Computed values

coherently strained Si₀.₅Ge₀.₅ on (001) silicon, Si atom (bonded to 1 H at 1.61 Å, 1 Si at 2.31 Å and 3 Ge at 2.36 to 2.62 Å; bonded to the added H; 8.0 Å into the Si0.5Ge0.5 from the other interface) at interstitial H (charge -1; 7.9 Å into the Si0.5Ge0.5 from the interface) in a stack; HSE06 ΔSCF (remark: atoms' shifts narrowly missed their lab check; one small model of the interface; the frozen core made Si's shifts 12% too large in test molecules); E_B(Si 2p) − ⟨E_B⟩(Si 2p inside defect-free Si₀.₅Ge₀.₅): -0.44 eV
h-BN in P6₃/mmc, #194, C–Si complex (CB–SiB), at the measured lattice, charge 0, atom: Si with 3 N at 1.75 to 1.82 Å, part of the defect; HSE06 ΔSCF on r2SCAN geometries (remark: such values missed their lab check; the frozen core may make Si's shifts 10 to 20% too large; less sure, as charge may have moved towards the hole); Si 2p XPS chemical shift vs. Si on the B site (q = +1): -3.42 eV
zinc blende BAs, C–Si complex (CAs–SiB), charge 0, atom: Si with 1 C at 1.89 Å and 3 As at 2.33 Å, part of the defect; r2SCAN ΔSCF (remark: such values missed their lab check; one k-point can split like atoms by about 0.3 eV; the frozen core may make Si's shifts 10 to 20% too large); Si 2p XPS chemical shift vs. Si on the B site (q = +1): -0.25 eV; initial-state term of ΔE_B(Si 2p) (reference: Si on the B site, defect charge +1): -0.31 eV; final-state relaxation contribution to the Si 2p BE shift (reference: Si on the B sublattice at charge +1): 0.06 eV
Si₃N₄ capped with SiO₂, Si atom (bonded to 2 O at 1.62 to 1.63 Å, 1 N at 1.73 Å and 1 Si at 2.38 Å; 1.4 Å from the defect's centre; 0.5 Å into the amorphous SiO2 from the interface) at an O vacancy (charge 0; 0.4 Å into the amorphous SiO2 from the interface) in a stack; r2SCAN ΔSCF on HSE06 geometries (remark: atoms' shifts narrowly missed their lab check; one small model of the interface; the frozen core made Si's shifts 12% too large in test molecules); Si 2p core-level shift (CLS) referenced to the same atom in the defect-free cell: -0.58 eV
monoclinic HfO2(001) on amorphous SiO2, Si atom (bonded to 1 F at 1.67 Å and 2 O at 1.70 to 1.86 Å; bonded to the added F; 1.8 Å into the amorphous SiO2 from the interface) at an O vacancy with added 2 F (charge -2; 0.2 Å into the amorphous SiO2 from the interface) in a stack; PBEsol ΔSCF on HSE06 geometries (remark: atoms' shifts narrowly missed their lab check; one small model of the interface; atoms move off their sites; the frozen core made Si's shifts 12% too large in test molecules); Si 2p core-level shift (CLS) referenced to the same atom in the defect-free cell: -2.79 eV; Si 2p binding-energy shift excluding final-state screening, vs. the same atom with no defect: -2.64 eV; ΔE_B^final(Si 2p), screening term only, vs. the same atom without the defect: -0.15 eV
SiO2 on Si(001) under 1.5% biaxial compression, Si atom (bonded to 4 Si at 2.33 to 2.34 Å; 2.6 Å from the defect's centre; 8.9 Å into the Si from the other interface) at interstitial H (charge -1; 9.0 Å into the Si from the interface) in a stack; HSE06 ΔSCF (remark: atoms' shifts narrowly missed their lab check; one small model of the interface; the frozen core made Si's shifts 12% too large in test molecules); Si 2p XPS chemical shift from the mean binding energy inside the defect-free silicon: -0.58 eV
m-HfO₂, Ba–Si complex (BaHf–SiHf), charge -2, atom: Si with 5 O at 1.65 to 1.89 Å, part of the defect; r2SCAN ΔSCF (remark: such values missed their lab check; the frozen core may make Si's shifts 10 to 20% too large); Si 2p XPS chemical shift vs. Si on the Hf site (q = 0): -0.45 eV; initial-state term of ΔE_B(Si 2p) (reference: Si on the Hf site, defect charge 0): -0.32 eV; final-state relaxation contribution to the Si 2p BE shift (reference: Si on the Hf sublattice at charge 0): -0.13 eV
SiO2 on Si0.5Ge0.5(001) strained to Si, Si atom (bonded to 2 Si at 2.31 to 2.34 Å and 1 Ge at 2.44 Å; 0.0 Å from the defect's centre; 0.7 Å into the Si0.5Ge0.5 from the interface) at a Si dangling bond (backed by two Si and one Ge, a centre of the Pb family) (charge -1; 0.7 Å into the Si0.5Ge0.5 from the interface) in a stack; PBEsol ΔSCF on HSE06 geometries (remark: atoms' shifts narrowly missed their lab check; one small model of the interface; the alloy is an ordered stand-in; the frozen core made Si's shifts 12% too large in test molecules); E_B(Si 2p) − ⟨E_B⟩(Si 2p inside defect-free Si₀.₅Ge₀.₅): -1.25 eV; initial-state component of the Si 2p binding-energy shift, referenced to the average peak position inside the pristine Si₀.₅Ge₀.₅: -1.34 eV; Si 2p core-level shift due to final-state screening, measured from the interior average of the Si₀.₅Ge₀.₅ with the defect absent: 0.09 eV
4H-SiC(112̄0)/SiO₂ interface structure, Si atom (bonded to 4 O at 1.58 to 1.62 Å; 3.8 Å from the defect's centre; 3.3 Å into the amorphous SiO2 from the other interface) at interstitial C (charge +2; 3.9 Å into the amorphous SiO2 from the interface) in a stack; r2SCAN ΔSCF on HSE06 geometries (remark: atoms' shifts narrowly missed their lab check; one small model of the interface; includes a wider rearrangement of the stack; not converged with the cell's size; the frozen core made Si's shifts 12% too large in test molecules; includes this model's interface dipole); ΔE_B(Si 2p) relative to the mean E_B inside the 4H-SiC without the defect: 2.67 eV
Hf0.5Zr0.5O2/SiO2 on Si(001), Si atom (bonded to 4 O at 1.61 to 1.64 Å; 4.3 Å from the defect's centre; 2.5 Å into the amorphous SiO2 from the Si/SiO2 interface at the channel's lower face) at interstitial H (charge -1; 1.8 Å into the amorphous SiO2 from the SiO2/Hf0.5Zr0.5O2 interface nearest the channel's lower face) in a stack; r2SCAN ΔSCF on HSE06 geometries (remark: atoms' shifts narrowly missed their lab check; one small model of the interface; the frozen core made Si's shifts 12% too large in test molecules); Si 2p core-level shift (CLS) referenced to the same atom in the defect-free cell: -0.41 eV
SiO₂/strained-Si₀.₇₅Ge₀.₂₅(001) (in-plane lattice constant of Si), Si atom (bonded to 1 H at 1.70 Å, 3 Si at 2.32 to 2.33 Å and 1 Ge at 2.56 Å; bonded to the added H; 7.7 Å into the Si0.75Ge0.25 from the interface) at interstitial H (charge -1; 8.7 Å into the Si0.75Ge0.25 from the interface) in a stack; PBEsol ΔSCF on HSE06 geometries (remark: atoms' shifts narrowly missed their lab check; one small model of the interface; the alloy is an ordered stand-in; the frozen core made Si's shifts 12% too large in test molecules); E_B(Si 2p) − ⟨E_B⟩(Si 2p inside defect-free Si₀.₇₅Ge₀.₂₅): -0.45 eV; initial-state component of the Si 2p binding-energy shift, referenced to the average peak position inside the pristine Si₀.₇₅Ge₀.₂₅: -0.48 eV; Si 2p core-level shift due to final-state screening, measured from the interior average of the Si₀.₇₅Ge₀.₂₅ with the defect absent: 0.03 eV
(001) silicon with ZrO₂ over an interlayer of SiO₂, Si atom (bonded to 3 O at 1.62 to 1.67 Å and 1 Si at 2.51 Å; 1.4 Å from the defect's centre; 2.4 Å into the amorphous SiO2 from the Si/SiO2 interface at the channel's upper face) at an O vacancy (charge 0; 2.2 Å into the amorphous SiO2 from the Si/SiO2 interface at the channel's upper face) in a stack; HSE06 ΔSCF (remark: atoms' shifts narrowly missed their lab check; one small model of the interface; the frozen core made Si's shifts 12% too large in test molecules; includes this model's interface dipole); Si 2p XPS chemical shift from the mean binding energy inside the defect-free silicon: 3.17 eV